an N dangling bond (backed by three Ga) near the interface of Si3N4 on the polar faces of GaN, 0.8 Å into the GaN from interface 2, the N face, (000-1), of GaN against Si3N4, total charge +1, reaction: N-H + H on an anion → bare N + H2 by HISS (remark: one path at one site in one model; a lower spin state wasn't relaxed; not checked against measurements) -> energy of the initial state relative to the neutral dangling bond alone, H2 in the gas and a hole at the valence edge of GaN -6.41 eV